At the r²SCAN level, Cu2HgSnTe2Se2 [Fmm2, no. 42] shows a mass density of 6.501 g/cm^3, a mean nearest-neighbour (NN) spacing of 2.533 Å, a cell parameter a of 8.580 Å, a b-axis lattice constant of 8.600 Å, a c of 11.90 Å and a mean Te–neighbor distance (4 nearest neighbors) of 2.679 Å.
According to PET-OMat-S (machine-learned potential), Ir2Cu2Pt [C2/m, no. 12] has a Hill shear modulus of 100.2 GPa, a Hill-averaged Young's modulus of 261.9 GPa, a ν (Hill average) of 0.307, an aggregate compressional wave velocity VP of 4.610 km s⁻¹, a polycrystalline transverse sound velocity of 2.433 km s⁻¹ and a Debye characteristic temperature from elastic data of 337.1 K.
According to HSEsol, Ta10AgAu [C2/m, no. 12] has a DOS near EF (about ±0.4 eV) of 0.742 states/eV per atom and an alloy formation enthalpy from the Cmmm parent compounds Ta5Au and Ta5Ag of -3.455 meV per atom.
According to GGA-PBEsol, Be2Zn3S5 [R3m, no. 160] has a CBM effective mass of 0.42 m₀.